{"compound": "trigonal GeS2Se2Sn", "space_group": "P3m1", "system": "neutral point defect Se_S (next to 3 Ge), 24-atom cell, from the pure elements", "method": "PET-OMAD-S+D3(BJ) (machine-learned potential)", "formation energy [eV]": 0.2}
{"compound": "trigonal N2TeZr2", "space_group": "P-3m1", "method": "GGA-PBEsol", "volume [Å³ per atom]": 16}
{"compound": "orthorhombic Au2CoCu2N2Ni3", "space_group": "Fmmm", "method": "GGA-PBEsol", "formation energy [eV per atom]": 0.0}
{"compound": "hexagonal AuHf3Sb2Zr3 (10-10)", "space_group": "P-62m", "system": "13.3 Å film", "method": "r²SCAN", "mean distance to the nearest neighbour [Å]": 2.856, "distance between the film's outermost nuclei [Å]": 11.57, "shortest distance between two atoms [Å]": 2.679}
{"compound": "trigonal CHf3N5Zr3", "space_group": "P3m1", "system": "neutral point defect V_N (site 5 of 5), 36-atom cell, from the pure elements", "method": "HSE", "remark": "doubtful: it includes the strain energy of another functional's geometry", "formation energy [eV]": 3.1}
{"compound": "Ag2In", "system": "(001) film, about 12 Å thick ({0001} on the underlying hexagonal axes)", "method": "HSE", "work function [eV]": 4.3}
{"compound": "trigonal Cr2O6Y", "space_group": "P-31m", "system": "point defect Ni_Cr, 1 in 6", "method": "r²SCAN", "density of states within about 0.4 eV of the Fermi level [states/eV per atom]": 0.379, "spin polarisation near the Fermi level [%]": 99.98, "net spin moment of the cell [μB]": 7, "largest spin moment on one atom [μB]": 1.538}
{"compound": "TlAuI6", "space_group": "C2/m", "system": "(110) surface, 12.9 Å film", "method": "r²SCAN", "surface energy [J/m²]": 0.1}
{"compound": "cubic AgAuCa2", "space_group": "Fm-3m", "system": "neutral point defect V_Au, 32-atom cell, from the pure elements", "method": "vdW-DF-cx", "remark": "doubtful: it includes the strain energy of another functional's geometry", "formation energy [eV]": 1.8}
{"compound": "orthorhombic GeSSe3Zr", "space_group": "Cmc2_1", "system": "freestanding sheet, 1 layer", "method": "SG4", "ionization potential [eV]": 5.0}
{"compound": "Nb4Mo3WB4", "space_group": "Cm", "method": "GGA-PBEsol", "volume [Å³ per atom]": 13}
{"compound": "tetragonal Co4Fe (100)", "space_group": "I4/m", "system": "9.4 Å film", "method": "WC", "work function [eV]": 4.3}
{"compound": "monoclinic AsGaIn4PSb3", "space_group": "Pm", "method": "PET-MAD-S 1.6 (machine-learned potential)", "formation energy [eV per atom]": -0.3}
{"compound": "orthorhombic BrF2K3 (010)", "space_group": "Immm", "system": "13.1 Å film", "method": "r²SCAN+SOC", "remark": "doubtful: it includes the strain energy of another functional's geometry", "surface energy [J/m²]": 0.2}
{"compound": "monoclinic C2CrFeNa6O14Si2", "space_group": "Pm", "method": "PET-OMat-S+D3(BJ) (machine-learned potential)", "remark": "not the ground state", "shear modulus (Hill average) [GPa]": 31.85, "Young's modulus (Hill average) [GPa]": 83.95, "highest zone-centre vibration of the computed cell [cm⁻¹]": 1552, "energy of mixing from Na3CrSiCO7 and Na3FeSiCO7 in the P21/m structure [meV/atom]": 0.353, "Poisson's ratio (Hill average)": 0.318, "longitudinal speed of sound in a polycrystal [km/s]": 6.298}
{"compound": "orthorhombic FeGaGe", "space_group": "Fddd", "system": "point defect Si_Ge, 1 in 12", "method": "HSE", "density of states within about 0.4 eV of the Fermi level [states/eV per atom]": 0.280, "spin polarisation near the Fermi level [%]": 3.25, "net spin moment of the cell [μB]": 20.48, "largest spin moment on one atom [μB]": 2.218}
{"compound": "La6As3TeSe2", "space_group": "P-1", "system": "neutral As vacancy (site 2 of 2), 36-atom cell", "method": "r²SCAN", "density of states within about 0.4 eV of the Fermi level [states/eV per atom]": 0.476}
{"compound": "Mg3PtPd2Ga3", "space_group": "P-62m", "system": "(10-10) surface, 12.0 Å film", "method": "GGA-PBEsol", "surface energy [J/m²]": 1.3}
{"compound": "MgZnPt3Si", "space_group": "R3m", "method": "DFT-LDA", "remark": "doubtful: it includes the strain energy of another functional's geometry", "energy of mixing from Mg2Pt3Si and Zn2Pt3Si in the R-3m structure [meV/atom]": -15.63}
{"compound": "monoclinic BaClN3", "space_group": "P2_1/m", "system": "point defect C_N (3-fold site), 1 in 18", "method": "HSE", "calculated widest gap near the Fermi level [eV]": 2.673, "calculated gap between filled and empty levels [eV]": 1.971, "net spin moment of the cell [μB]": 1, "largest spin moment on one atom [μB]": 0.289}
{"compound": "monoclinic B3Nb2", "space_group": "C2/c", "system": "point defect Ga_B (site 1 of 3), 1 in 30", "method": "r²SCAN", "density of states within about 0.4 eV of the Fermi level [states/eV per atom]": 0.280}
{"compound": "orthorhombic SiSr4Zn3", "space_group": "Pmm2", "system": "point defect Ga_Zn (site 1 of 3), 1 in 12", "method": "PET-OMat-S (machine-learned potential)", "substitution energy [eV]": -0.3}
{"compound": "ThCr2Si2-type Fe2Ge2Tb", "space_group": "I4/mmm", "method": "GGA-PBEsol", "lattice constant a [Å]": 3.958, "lattice constant c [Å]": 9.833, "density [g/cm³]": 8.965, "mean distance to the nearest neighbour [Å]": 2.459, "shortest distance between two atoms [Å]": 2.304, "measured": "a = 3.976, c = 10.479 Å (ThCr2Si2 type, powder, X-ray diffraction)"}
{"compound": "cubic O6Ra2SnZr", "space_group": "Fm-3m", "system": "point defect K_Ra, 1 in 8", "method": "RS-DDH", "calculated widest gap near the Fermi level [eV]": 4.760, "largest spin moment on one atom [μB]": 0.043}